r2SCAN+SOC predicts that triclinic Hf3Te (P1) has an electronic DOS in a window of about ±0.4 eV centered on the Fermi energy of 0.608 states/eV per atom.
r2SCAN predicts that orthorhombic ScFe2SiC (Cmcm) has a mean atomic volume of 12 Å3/atom.
SevenNet-0 (machine-learned potential) gives tetragonal Co2Ni3Cu (P4/mmm) a mean atomic volume of 11 Å3/atom.
LDA gives a germanium substitutional on oxygen (GeO) in geikielite (MgTiO3) (R-3) (site fraction 1/24) (remark: doubtful: it includes the strain energy of another functional's geometry) a substitution energy of 10.4 eV.
HSE03 predicts that monoclinic Mg5Pd6Sn (P2/m) has an electronic DOS in a window of about ±0.4 eV centered on the Fermi energy of 0.331 states/eV per atom.
r2SCAN+D3(BJ) gives a tin substitutional on bismuth (SnBi) in rhombohedral SrBi2O4 (R-3m) (site fraction 1/8) (remark: doubtful: the moment doesn't fit the electron count, so bands are partly filled on this k-mesh) a computed widest band gap in the vicinity of the Fermi level of 0.802 eV and a computed E_gap (HOMO-LUMO) of 0.000 eV.
HSE06 predicts that the (100) surface plane of orthorhombic K2AgVSe4 (Fddd) (film thickness 4.4 Å) has a computed Eg of 1.3 eV.
PBEsol predicts that monoclinic Y4Sc3GaC4O4 (Pm) has a directional harmonic mean hole mass ⟨1/mh*⟩⁻¹ of 0.866 m_0 and an enthalpy of mixing ΔH_mix from the R-3m end members YScCO and YGaCO of 14.27 meV per atom.
PBEsol predicts that TiCoPtGa (I-4m2) has an elastic stiffness constant C13 of 166.8 GPa, an elastic stiffness constant C33 of 322.1 GPa, an elastic stiffness constant C44 of 83.29 GPa and a Poisson's ratio (Voigt–Reuss–Hill average) of 0.343.
HSE06 predicts that trigonal SrSn2Se3 (P-3m1) has a computed widest band gap in the vicinity of the Fermi level of 0.848 eV and a computed E_gap (HOMO-LUMO) of 0.848 eV.
WC gives a niobium substitutional on platinum (NbPt) (4-fold site) in trigonal Pt2Si (P31m) (site fraction 1/18) an electronic DOS in a window of about ±0.4 eV centered on the Fermi energy of 0.327 states/eV per atom.
PBEsol predicts that tetragonal YAlO2S (P4mm) has an elastic stiffness constant C13 of 65.38 GPa, an elastic stiffness constant C33 of 176.6 GPa, an elastic stiffness constant C44 of 47.89 GPa and a Poisson's ratio (Voigt–Reuss–Hill average) of 0.268.
N12 predicts that the (100) surface plane of orthorhombic RbTl2F7 (Cmmm) (film thickness 6.9 Å) (remark: doubtful: it includes the strain energy of another functional's geometry) has a γ_surf of 0.2 J m-2.
PBEsol predicts that a neutral Pd-on-Sc antisite in ScPd4CuGa2 (P4/mmm) (32-atom cell) has an electronic DOS in a window of about ±0.4 eV centered on the Fermi energy of 0.459 states/eV per atom.
r2SCAN+SOC gives the (100) surface of Hf2CN (P4/nmm) (4.8 Å film) a WF of 3.4 eV.
rev-vdW-DF2 predicts that a 2D sheet of monoclinic ZrSnS2Se2 (Cm) (1 layer thick) (remark: doubtful) has a WF of 6.2 eV.
vdW-DF2 gives α-As2Te3 a computed widest band gap in the vicinity of the Fermi level of 0.530 eV and a computed E_gap (HOMO-LUMO) of 0.530 eV. In experiments on As2Te3 (C2/m), the band gap is 1.0 eV (monoclinic, 0 K).
LDA gives a neutral Ti vacancy (15-fold site) in Ti3AlC (Cmcm) (30-atom cell, from the pure elements) (remark: doubtful: it includes the strain energy of another functional's geometry) a formation enthalpy of 4.7 eV.
SevenNet-0 (machine-learned potential) predicts that Mn substituting for Fe in FeRhNi6 (P4/mmm) (1 in 4) has a substitution energy of -0.1 eV.
SG4 gives Rh substituting for Mo in MoP2 (Cmc21) (1 in 12) (remark: doubtful: the average over energy may be far from the value at the Fermi level itself, and can even change the other way) an electronic DOS in a window of about ±0.4 eV centered on the Fermi energy of 0.214 states/eV per atom.
PBEsol predicts that the (11-20) surface plane of hexagonal PtAuAg2 (P-6m2) (film thickness 7.0 Å) has a WF of 4.7 eV.
HSE12s predicts that a 2D sheet of monoclinic ZrSn2S2Se4 (Cm) (layer count 2) (remark: doubtful) has an IP of 6.7 eV.
PBEsol gives a neutral vacant fluorine site (VF) (next to 1 Cd) in orthorhombic CsK2CdF5 (Immm) (relative to the pure elements, supercell of 36 atoms) a formation enthalpy of 5.2 eV.
r2SCAN+rVV10 gives a neutral vacant sulfur site (VS) (site 3 of 4) in monoclinic NbMoS2Se2 (Pm) (relative to the pure elements, supercell of 24 atoms) a formation enthalpy of 3.8 eV.
PBEsol predicts that orthorhombic LiMg2InSe4 (Ama2) has a mean atomic volume of 26 Å3/atom.
rVV10 gives a sulfur substitutional on selenium (SSe) (site 1 of 2) in monoclinic Ge5Se6 (C2/m) (5.56% S-doped) an electronic DOS in a window of about ±0.4 eV centered on the Fermi energy of 0.418 states/eV per atom.
r2SCAN gives Pb substituting for Ge in Fe6GaGe (P4/mmm) (1 in 4) (remark: doubtful) a substitution energy of 2.2 eV.
HSE06 predicts that the (11-20) surface plane of rhombohedral RuRh2Pd (R-3m) (film thickness 4.0 Å) has an electronic DOS in a window of about ±0.2 eV centered on the Fermi energy of 0.786 states/eV per atom.
PBEsol predicts that the (100) surface plane of tetragonal MgCuZn2Se4 (I-42m) (film thickness 5.6 Å) has an electronic DOS in a window of about ±0.2 eV centered on the Fermi energy of 0.375 states/eV per atom.
r2SCAN+rVV10 gives the (100) surface plane of tetragonal La2Ni2Sn (P4/mbm) (film thickness 11.2 Å) a WF of 2.5 eV.
PBEsol predicts that a neutral vacant oxygen site (Va_O) in monoclinic RbH4VO2F4 (C2/c) (relative to the pure elements, supercell of 24 atoms) has a formation enthalpy of 4.0 eV.
PBEsol gives a molybdenum substitutional on vanadium (Mo_V) in spinel Mg2VO4 (site fraction 1/4) an electronic DOS in a window of about ±0.4 eV centered on the Fermi energy of 0.355 states/eV per atom, a near-EF spin polarization of 99.75 % and a cell spin magnetic moment of 5 Bohr magnetons.